Relaxed structures from a DFT study of interstitial O near the interface of amorphous HfO2 on amorphous Al2O3

They can include metastable forms and reference structures, such as a clean host or a free molecule. Learned potentials proposed many of the starting structures, and made any amorphous part.

A periodic cell (Al52Hf40O159, charge -1, net moment 1 μB), relaxed in r2SCAN:
251
Lattice="11 0 0 0 11 0 0 0 23.3476" pbc="T T T"
Al 7.81 5.694 0.016
Al 3.343 7.144 0.039
O 0.777 4.491 0.146
Hf 0.08 6.529 0.26
Hf 1.229 9.476 0.338
O 2.437 0.149 0.542
Hf 4.706 2.254 0.459
O 9.683 3.054 0.52
O 3.786 5.427 0.537
O 7.143 7.227 0.612
Hf 8.186 1.817 0.848
Hf 4.573 9.975 1.041
O 10.082 8.208 1.147
Hf 8.094 8.903 1.074
O 1.776 7.581 1.174
O 4.451 7.802 1.356
O 8.608 10.925 1.383
O 7.497 4.943 1.612
O 0.995 1.921 1.679
O 6.37 9.795 1.837
Hf 5.378 5.764 1.872
O 4.444 1.091 2.015
O 5.083 3.707 1.965
O 10.218 5.627 2.006
Hf 0.074 3.749 2.162
O 0.908 9.833 2.341
O 7.114 1.689 2.72
O 3.455 9.9 2.702
Hf 2.327 0.677 2.762
O 1.667 4.397 3.021
Hf 2.918 7.958 3.099
Hf 10.686 8.315 3.154
O 8.503 8.982 3.166
O 3.92 6.234 3.337
Hf 8.449 5.238 3.381
Hf 7.563 10.817 3.418
O 9.564 3.502 3.55
O 6.597 6.433 3.496
Hf 5.281 2.565 3.699
O 1.19 7.149 3.698
O 9.489 0.782 3.784
O 3.447 1.803 4.108
O 9.444 6.933 4.18
O 7.094 3.924 4.332
O 1.257 0.785 4.438
O 4.503 4.193 4.603
Hf 2.598 5.098 4.594
O 6.324 9.66 4.658
Hf 7.467 7.887 4.755
Hf 8.383 2.406 5.011
O 3.224 8.398 5.01
O 10.761 9.129 4.983
O 6.317 1.668 5.292
O 8.403 0.215 5.378
Hf 10.673 0.103 5.459
O 1.843 3.474 5.526
Hf 5.754 5.497 5.606
O 7.777 5.968 5.696
O 5.75 7.508 5.88
O 1.398 6.053 6.047
Hf 4.66 9.265 6.003
O 4.116 0.211 6.08
Hf 2.566 1.569 6.055
O 10.097 5.084 6.111
Hf 10.545 7.168 6.093
O 10.295 2.06 6.175
O 8.585 8.506 6.256
O 3.871 5.615 6.671
O 1.37 10.994 6.8
O 4.194 2.761 6.91
O 8.154 3.131 6.86
Hf 0.64 4.105 7.012
Hf 5.584 1.252 7.244
O 0.913 8.198 7.329
O 6.32 4.952 7.485
Hf 8.447 5.063 7.477
Hf 7.928 9.916 7.481
O 9.898 10.652 7.463
O 5.878 10.103 7.614
Hf 2.554 6.954 7.684
O 1.59 2.408 7.83
O 7.632 0.879 7.858
O 9.629 6.859 7.859
O 3.715 8.675 7.854
Hf 9.404 1.8 8.096
Hf 4.644 4.156 8.334
O 10.064 3.817 8.418
O 1.525 5.292 8.393
Hf 0.643 9.949 8.351
O 3.866 0.782 8.676
O 5.841 2.561 8.856
O 4.068 5.969 9.307
O 8.309 9.198 9.273
O 0.018 0.842 9.387
Hf 4.287 9.916 9.437
O 8.359 5.475 9.537
Hf 2.206 1.669 9.616
O 3.182 3.537 9.687
Hf 9.397 7.353 9.833
O 2.122 10.334 9.751
O 2.066 7.306 9.88
O 10.92 8.738 9.91
O 8.885 2.219 10.024
O 5.786 8.473 10.031
Hf 2.152 5.264 10.308
O 5.851 0.008 10.393
Hf 9.573 4.08 10.533
O 0.766 3.81 10.568
Hf 5.53 2.035 10.797
Hf 4.608 7.102 10.898
O 5.529 4.056 10.952
O 10.509 6.084 11.011
Hf 7.253 9.661 11.015
O 3.693 1.507 11.245
O 3.614 8.888 11.205
Hf 10.213 0.864 11.294
Hf 1.492 8.869 11.309
O 8.381 7.917 11.48
O 1.281 1.472 11.604
O 8.285 0.271 11.753
O 3.193 6.006 12.002
O 8.267 4.468 12.087
Al 6.53 4.769 12.126
O 6.181 6.521 12.072
O 10.994 10.124 12.104
O 10.164 2.712 12.15
Al 0.865 3.197 12.237
O 6.482 2.065 12.643
Al 2.74 1.225 12.733
Al 10.734 6.302 12.767
O 1.107 7.471 12.845
Al 7.514 7.388 12.971
O 6.834 9.134 12.976
O 0.638 4.804 13.106
O 2.137 10.475 13.224
Al 8.126 1.337 13.302
O 2.245 2.939 13.365
O 9.072 6.386 13.586
Al 2.722 6.642 13.626
O 4.246 0.664 13.656
O 9.821 0.72 13.7
O 6.601 4.59 13.906
Al 0.349 10.667 13.864
Al 8.389 4.546 13.995
O 3.544 8.212 14.008
Al 5.641 1.568 14.145
O 8.632 2.805 14.307
Al 3.582 10.037 14.263
O 7.024 0.492 14.52
O 4.377 5.868 14.478
Al 1.529 4.103 14.678
O 6.759 7.33 14.737
Al 6.839 9.726 14.653
O 0.879 1.207 14.881
Al 10.225 2.111 14.906
Al 4.903 7.536 15.013
Al 5.374 4.605 15.141
O 1.955 5.853 15.079
O 10.849 9.634 15.219
O 10.841 3.812 15.344
O 5.187 9.511 15.303
O 5.227 2.789 15.391
O 8.243 9.184 15.6
O 8.446 5.201 15.802
O 3.08 10.814 15.79
Al 8.226 7.301 15.868
Al 2.202 1.349 16.036
O 2.412 3.206 15.992
O 9.998 7.076 16.22
O 9.679 1.212 16.334
Al 9.346 10.413 16.342
Al 10.266 5.182 16.443
Al 0.075 8.45 16.511
O 4.312 7.337 16.68
Al 2.303 6.259 16.816
O 5.86 4.888 16.882
Al 4.363 10.296 16.998
Al 5.525 2.379 17.157
O 1.641 7.918 17.164
Al 7.646 4.656 17.325
O 5.327 0.707 17.378
O 7.265 2.843 17.358
O 0.75 5.497 17.36
O 7.377 7.16 17.472
Al 8.534 1.649 17.564
O 10.36 9.691 17.639
O 8.03 10.973 17.598
O 2.505 1.548 17.747
Al 2.555 3.386 17.784
Al 5.63 7.606 17.806
O 9.612 4.369 17.942
O 3.214 5.169 17.906
O 5.54 9.321 18.026
O 2.981 10.062 18.207
O 4.432 3.156 18.414
Al 4.925 4.968 18.462
Al 2.138 8.652 18.699
Al 6.876 10.261 18.684
O 1.188 3.533 18.956
Al 0.177 5.037 19.035
O 9.149 2.045 19.139
O 7.635 5.12 19.063
O 5.338 6.572 19.174
Al 10.707 10.368 19.247
Al 2.712 0.501 19.25
Al 8.034 6.973 19.254
O 9.755 6.87 19.503
O 7.684 8.869 19.485
O 0.879 0.623 19.552
Al 8.836 3.835 19.589
O 0.697 8.979 19.683
O 1.144 6.241 19.972
O 3.081 7.912 19.958
O 6.729 0.426 20.097
Al 1.022 2.294 20.205
O 2.777 1.984 20.289
O 5.381 4.426 20.278
Al 4.007 3.199 20.398
O 9.476 10.782 20.415
Al 8.29 1.275 20.543
O 10.286 4.219 20.549
Al 0.029 7.543 20.465
O 3.8 10.637 20.548
Al 2.719 6.298 20.793
O 7.857 3.04 20.868
Al 5.759 6.081 20.989
O 7.291 6.979 20.977
O 3.009 4.517 21.128
Al 7.283 8.716 21.193
Al 4.007 8.88 21.157
Al 5.31 0.291 21.267
O 5.095 2.23 21.435
O 5.697 9.365 21.518
Al 6.411 3.473 21.67
O 4.358 6.952 21.725
O 0.498 2.399 21.913
O 0.103 8.068 22.173
Al 9.553 10.633 22.171
O 8.497 1.026 22.322
Al 10.395 3.857 22.36
O 6.434 5.085 22.416
O 1.976 6.333 22.438
O 8.416 9.288 22.425
O 9.466 5.519 22.727
O 3.157 8.951 22.795
Al 2.532 4.548 22.909
O 0.109 10.941 22.892
O 5.196 0.361 23.047
O 2.847 2.782 23.238
Al 1.362 1.532 23.292
O 6.643 2.7 23.33

A periodic cell (Al52Hf40O159, charge -1, net moment 1 μB), relaxed in r2SCAN:
251
Lattice="11 0 0 0 11 0 0 0 23.3476" pbc="T T T"
Al 7.774 5.706 0.007
Al 3.288 7.119 0.017
O 0.755 4.497 0.175
Hf 1.211 9.431 0.308
Hf 4.695 2.278 0.43
Hf 0.035 6.531 0.351
O 2.446 0.121 0.549
O 9.694 3.046 0.52
O 3.745 5.419 0.509
O 7.145 7.258 0.585
Hf 8.158 1.849 0.82
Hf 4.499 9.936 0.975
Hf 8.052 8.941 1.068
O 1.759 7.517 1.166
O 10.063 8.261 1.235
O 4.444 7.812 1.252
O 8.501 10.977 1.401
O 7.461 4.977 1.609
O 1.04 1.919 1.706
O 6.295 9.796 1.763
O 5.045 3.761 1.927
Hf 5.285 5.843 1.887
O 4.455 1.152 2.018
O 10.149 5.568 2.021
Hf 0.038 3.714 2.167
O 1.153 9.691 2.359
O 7.08 1.791 2.646
O 3.564 9.932 2.747
Hf 2.435 0.716 2.775
O 1.605 4.44 3.029
Hf 2.7 8.085 3.149
O 8.33 9.077 3.179
O 3.742 6.34 3.263
Hf 10.483 8.703 3.264
O 10.391 10.81 3.322
Hf 8.429 5.295 3.351
Hf 7.262 10.882 3.373
O 9.507 3.453 3.536
O 6.531 6.446 3.489
Hf 5.307 2.663 3.643
O 0.956 7.373 3.843
O 3.503 1.901 4.116
O 9.35 7.057 4.129
O 7.051 3.973 4.348
O 1.415 0.783 4.491
O 4.529 4.306 4.545
Hf 2.634 5.066 4.552
O 6.186 9.71 4.628
O 8.704 0.476 4.695
Hf 7.403 7.929 4.732
Hf 8.341 2.495 5.044
O 3.14 8.47 5.052
O 6.365 1.588 5.164
O 10.669 9.118 5.274
Hf 10.732 0.141 5.382
O 1.861 3.471 5.526
Hf 5.778 5.508 5.668
O 7.784 6.021 5.681
O 5.668 7.504 5.84
O 1.541 6.036 6.046
Hf 10.789 7.162 5.976
Hf 4.62 9.275 6.011
O 4.138 0.238 6.062
Hf 2.613 1.603 6.084
O 10.284 2.066 6.106
O 10.181 5.119 6.063
O 8.299 8.684 6.267
O 1.398 0.025 6.826
O 3.946 5.569 6.765
O 4.299 2.813 6.889
O 8.177 3.238 6.861
Hf 0.706 4.152 7.028
Hf 5.609 1.261 7.181
Hf 8.53 5.178 7.436
O 1.05 8.165 7.357
O 9.874 10.684 7.426
O 7.689 0.927 7.532
O 6.403 5.016 7.551
Hf 7.912 9.933 7.635
Hf 2.676 6.935 7.744
O 5.861 10.155 7.667
O 1.611 2.444 7.825
O 9.672 6.996 7.766
O 3.771 8.679 7.89
Hf 9.443 1.828 8.034
Hf 0.638 9.933 8.299
O 10.116 3.838 8.382
Hf 4.772 4.157 8.415
O 1.5 5.371 8.444
O 3.863 0.821 8.648
O 5.917 2.483 8.84
O 4.111 5.957 9.331
O 0.021 0.852 9.358
O 8.412 9.259 9.396
Hf 4.304 9.971 9.429
O 8.44 5.524 9.49
Hf 2.196 1.664 9.606
O 3.209 3.536 9.671
O 2.121 10.348 9.713
Hf 9.456 7.362 9.81
O 0.01 8.698 9.902
O 8.872 2.218 9.95
O 2.248 7.325 9.98
O 5.797 8.49 10.039
Hf 2.192 5.231 10.33
O 5.902 0.015 10.374
Hf 9.589 4.076 10.491
O 0.795 3.775 10.55
Hf 5.545 2.004 10.781
O 5.593 4.048 10.819
Hf 4.535 7.176 10.901
O 10.556 6.065 10.983
Hf 7.257 9.632 11.063
O 3.695 1.487 11.226
O 3.647 9.006 11.248
Hf 10.2 0.851 11.256
Hf 1.525 8.912 11.327
O 8.399 7.877 11.477
O 1.272 1.447 11.596
O 8.274 0.286 11.749
O 8.257 4.47 12.024
O 3.221 5.954 12.031
O 6.147 6.531 12.045
O 10.149 2.702 12.097
Al 6.519 4.785 12.054
O 10.972 10.123 12.091
Al 0.855 3.172 12.224
O 6.463 2.075 12.629
Al 2.736 1.21 12.717
Al 10.751 6.289 12.742
O 1.123 7.463 12.83
Al 7.512 7.351 12.96
O 6.86 9.11 13.001
O 0.636 4.779 13.088
O 2.12 10.459 13.21
Al 8.121 1.347 13.285
O 2.239 2.917 13.351
O 4.238 0.651 13.642
O 9.084 6.346 13.561
Al 2.731 6.623 13.628
O 9.811 0.729 13.69
O 6.59 4.595 13.846
Al 0.326 10.669 13.855
Al 8.379 4.552 13.953
O 3.549 8.2 13.991
Al 5.628 1.566 14.132
Al 3.575 10.023 14.247
O 8.63 2.816 14.276
O 7.017 0.497 14.501
O 4.371 5.867 14.489
Al 1.522 4.087 14.665
O 6.76 7.298 14.734
Al 6.838 9.736 14.661
O 0.864 1.2 14.874
Al 10.212 2.11 14.902
Al 4.906 7.532 15.01
Al 5.39 4.609 15.115
O 1.942 5.838 15.069
O 10.825 9.634 15.21
O 10.834 3.803 15.336
O 5.184 9.505 15.291
O 5.23 2.798 15.366
O 8.226 9.183 15.614
O 8.428 5.192 15.79
O 3.064 10.798 15.772
Al 8.206 7.3 15.878
Al 2.189 1.336 16.026
O 2.405 3.192 15.978
O 9.978 7.072 16.21
O 9.656 1.211 16.325
Al 9.334 10.412 16.346
Al 10.246 5.173 16.427
Al 0.056 8.446 16.497
O 4.306 7.351 16.674
Al 2.276 6.249 16.806
O 5.853 4.884 16.868
Al 4.342 10.292 16.99
Al 5.51 2.386 17.136
O 1.618 7.909 17.149
O 5.298 0.715 17.334
Al 7.635 4.652 17.32
O 0.729 5.487 17.346
O 7.251 2.84 17.352
O 7.362 7.17 17.477
Al 8.52 1.649 17.563
O 10.354 9.687 17.636
O 8.017 10.973 17.602
O 2.481 1.536 17.736
Al 2.539 3.376 17.772
Al 5.615 7.618 17.805
O 9.596 4.368 17.935
O 3.194 5.168 17.892
O 5.524 9.334 18.027
O 2.951 10.053 18.192
O 4.411 3.154 18.393
Al 4.906 4.971 18.443
Al 2.106 8.642 18.688
Al 6.869 10.256 18.69
O 1.173 3.524 18.948
Al 0.166 5.028 19.024
O 9.143 2.045 19.133
O 7.623 5.124 19.057
Al 2.69 0.492 19.239
O 5.325 6.574 19.161
Al 10.695 10.357 19.249
Al 8.013 6.977 19.262
O 9.729 6.881 19.527
O 7.665 8.873 19.495
O 0.862 0.616 19.555
Al 8.824 3.838 19.585
O 0.678 8.968 19.701
O 1.119 6.244 19.949
O 3.066 7.896 19.924
O 6.711 0.423 20.095
Al 1.009 2.29 20.208
O 2.763 1.974 20.274
O 5.353 4.43 20.255
Al 3.985 3.197 20.377
O 9.466 10.782 20.411
Al 8.274 1.278 20.532
O 10.274 4.216 20.549
Al 0.008 7.532 20.497
O 3.784 10.626 20.527
O 7.829 3.039 20.841
Al 2.692 6.287 20.773
Al 5.732 6.086 20.974
O 7.263 6.988 20.975
O 2.979 4.506 21.108
Al 3.984 8.863 21.127
Al 7.26 8.722 21.205
Al 5.283 0.294 21.258
O 5.077 2.233 21.409
O 5.665 9.361 21.53
Al 6.386 3.487 21.636
O 4.32 6.946 21.7
O 0.495 2.397 21.922
O 0.069 8.071 22.216
Al 9.548 10.65 22.166
O 8.497 1.044 22.304
Al 10.391 3.871 22.366
O 6.414 5.095 22.387
O 1.925 6.319 22.405
O 8.402 9.313 22.425
O 9.445 5.522 22.741
O 3.077 8.931 22.742
Al 2.493 4.544 22.89
O 0.091 10.94 22.937
O 5.155 0.373 23.033
O 2.828 2.776 23.221
Al 1.362 1.519 23.309
O 6.62 2.727 23.293

A periodic cell (Al52Hf40O159), relaxed in r2SCAN:
251
Lattice="11 0 0 0 11 0 0 0 23.3476" pbc="T T T"
Al 3.333 7.141 0.011
O 0.721 4.554 0.106
Hf 0.079 6.617 0.181
O 9.434 3.34 0.373
Hf 1.241 9.524 0.433
Hf 4.638 2.269 0.477
O 3.752 5.412 0.51
O 7.306 7.333 0.568
O 2.32 0.283 0.706
Hf 8.2 1.887 0.78
Hf 4.672 9.894 0.943
O 10.263 8.412 1.124
Hf 8.22 8.994 1.059
O 0.273 1.965 1.196
O 1.826 7.59 1.158
O 4.527 7.761 1.263
O 8.7 0.032 1.478
O 7.439 5.03 1.604
O 6.453 9.837 1.742
Hf 5.339 5.777 1.865
O 5.054 3.732 1.961
O 10.184 5.781 2.002
O 4.515 1.135 2.068
Hf 0.054 3.875 2.109
O 0.94 1.878 2.488
O 1.093 9.743 2.493
O 3.644 9.861 2.628
O 7.165 1.791 2.65
Hf 2.548 0.594 2.905
O 1.646 4.5 2.977
Hf 2.908 7.998 3.069
Hf 10.712 8.249 3.174
O 8.528 9.013 3.152
O 3.906 6.282 3.31
Hf 8.403 5.296 3.355
Hf 7.49 10.905 3.356
O 9.544 3.553 3.505
O 6.58 6.481 3.508
Hf 5.357 2.642 3.689
O 1.236 7.117 3.739
O 3.58 1.831 4.205
O 9.441 6.949 4.223
O 7.097 3.969 4.347
O 9.05 0.551 4.493
O 1.484 0.669 4.619
O 4.525 4.25 4.592
Hf 2.588 5.16 4.584
Hf 7.481 7.949 4.729
O 6.398 9.758 4.676
O 3.227 8.578 4.941
Hf 8.451 2.511 5.03
O 10.813 9.121 4.983
O 6.521 1.554 5.17
Hf 10.841 0.07 5.523
O 1.915 3.497 5.551
Hf 5.714 5.569 5.637
O 7.754 6.04 5.739
O 5.792 7.605 5.883
Hf 4.662 9.283 6.027
O 4.228 0.26 6.1
O 10.058 5.082 6.138
O 1.329 6.037 6.063
Hf 10.53 7.176 6.12
Hf 2.681 1.627 6.174
O 10.335 2.073 6.172
O 8.598 8.608 6.222
O 3.816 5.902 6.439
O 8.131 3.161 6.89
O 1.451 0.027 6.959
O 4.386 2.82 7.004
Hf 0.652 4.131 7.008
Hf 5.711 1.242 7.179
O 0.923 8.194 7.344
O 9.934 10.6 7.406
O 7.772 0.812 7.53
O 6.281 5.003 7.512
Hf 8.423 5.098 7.482
Hf 7.948 9.825 7.596
Hf 2.568 6.95 7.666
O 5.914 10.121 7.685
O 3.712 8.702 7.837
O 1.61 2.456 7.854
O 9.576 6.925 7.873
Hf 9.465 1.796 8.083
O 10.079 3.806 8.419
O 1.498 5.341 8.414
Hf 0.648 9.915 8.41
Hf 4.903 4.023 8.635
O 3.851 0.793 8.657
O 6.026 2.342 8.933
O 4.128 5.895 9.281
O 10.995 0.809 9.386
O 8.416 9.249 9.39
Hf 4.275 9.933 9.422
O 8.368 5.465 9.539
Hf 2.208 1.65 9.621
O 3.194 3.509 9.684
O 2.128 10.335 9.784
O 2.268 7.313 9.945
Hf 9.426 7.318 9.882
O 8.87 2.174 9.989
O 5.793 8.452 10.004
O 0.003 8.644 9.961
Hf 2.196 5.218 10.293
O 5.846 10.941 10.419
Hf 9.577 4.048 10.519
O 0.788 3.784 10.559
O 5.615 3.981 10.779
Hf 5.602 1.887 10.88
Hf 4.525 7.141 10.854
O 10.515 6.031 11.018
Hf 7.24 9.601 11.065
O 3.714 1.497 11.245
Hf 10.178 0.845 11.301
O 3.654 8.964 11.252
Hf 1.532 8.89 11.382
O 8.359 7.859 11.498
O 1.278 1.445 11.596
O 8.229 0.276 11.769
O 8.232 4.421 12.043
Al 6.501 4.749 12.05
O 3.214 5.939 12.01
O 6.125 6.49 12.02
O 10.159 2.7 12.122
O 10.972 10.116 12.105
Al 0.868 3.173 12.228
Al 2.738 1.209 12.727
O 6.459 2.077 12.703
Al 10.736 6.264 12.774
O 1.11 7.438 12.836
Al 7.464 7.32 12.973
O 6.816 9.09 12.995
O 0.634 4.767 13.105
O 2.121 10.448 13.21
Al 8.107 1.325 13.331
O 2.244 2.91 13.36
O 4.244 0.636 13.643
O 9.054 6.325 13.555
Al 2.738 6.599 13.625
O 9.807 0.724 13.685
O 6.557 4.581 13.844
Al 0.328 10.667 13.866
Al 8.348 4.533 13.962
O 3.526 8.193 14
Al 5.613 1.544 14.197
O 8.614 2.801 14.299
Al 3.568 10.014 14.259
O 7.008 0.47 14.533
O 4.354 5.864 14.487
Al 1.51 4.088 14.671
O 6.731 7.294 14.733
Al 6.815 9.706 14.661
O 0.859 1.199 14.879
Al 10.209 2.111 14.908
Al 4.879 7.528 15.021
Al 5.366 4.604 15.124
O 1.934 5.836 15.068
O 10.814 9.623 15.193
O 10.82 3.8 15.338
O 5.163 9.498 15.3
O 5.205 2.796 15.394
O 8.21 9.168 15.604
O 8.394 5.199 15.775
O 3.062 10.816 15.773
Al 8.189 7.289 15.873
Al 2.185 1.349 16.033
O 2.393 3.204 15.982
O 9.964 7.066 16.181
O 9.645 1.204 16.322
Al 9.303 10.407 16.334
Al 10.224 5.178 16.411
Al 0.043 8.438 16.481
O 4.293 7.348 16.687
Al 2.259 6.255 16.803
O 5.83 4.883 16.875
Al 4.34 10.307 16.994
O 1.615 7.92 17.137
Al 5.494 2.404 17.166
O 5.29 0.731 17.346
Al 7.621 4.661 17.315
O 0.703 5.504 17.333
O 7.237 2.848 17.36
O 7.344 7.176 17.473
Al 8.509 1.656 17.559
O 10.322 9.672 17.605
O 8.001 10.979 17.6
O 2.489 1.563 17.742
Al 2.518 3.404 17.771
Al 5.602 7.63 17.814
O 9.546 4.385 17.906
O 3.18 5.181 17.9
O 5.517 9.346 18.031
O 2.954 10.073 18.189
O 4.398 3.173 18.428
Al 4.897 4.989 18.459
Al 2.12 8.655 18.671
Al 6.861 10.266 18.7
O 1.133 3.555 18.921
Al 0.117 5.07 19.006
O 9.129 2.074 19.129
O 7.581 5.136 19.055
Al 2.683 0.509 19.236
O 5.308 6.591 19.177
Al 10.688 10.369 19.188
Al 7.998 6.988 19.254
O 9.728 6.885 19.442
O 0.847 0.629 19.502
O 7.638 8.876 19.509
Al 8.774 3.853 19.569
O 0.674 8.989 19.638
O 1.118 6.258 19.934
O 3.058 7.935 19.95
O 6.703 0.437 20.109
Al 0.964 2.302 20.138
O 2.718 1.99 20.295
O 5.336 4.452 20.296
O 9.443 10.795 20.328
Al 3.959 3.214 20.38
Al 10.997 7.558 20.414
Al 8.271 1.295 20.529
O 10.211 4.3 20.501
O 3.789 10.648 20.524
Al 2.687 6.314 20.761
O 7.8 3.045 20.851
Al 5.737 6.1 20.992
O 7.269 6.995 20.985
O 2.958 4.528 21.116
Al 7.264 8.732 21.23
Al 3.982 8.902 21.154
Al 5.27 0.337 21.255
O 5.041 2.251 21.418
O 5.671 9.384 21.598
Al 6.364 3.494 21.672
O 4.331 6.979 21.717
O 0.412 2.456 21.828
O 0.067 8.088 22.11
Al 9.622 10.64 22.061
O 8.574 1.037 22.298
Al 10.333 3.96 22.288
O 6.428 5.113 22.429
O 1.953 6.369 22.407
O 8.451 9.353 22.396
O 9.474 5.678 22.657
O 0.223 10.905 22.707
O 3.132 9.011 22.81
Al 2.48 4.563 22.887
O 5.08 0.398 23.026
Al 1.315 1.513 23.111
O 6.571 2.672 23.312
O 2.739 2.784 23.269
Al 7.828 5.749 23.339
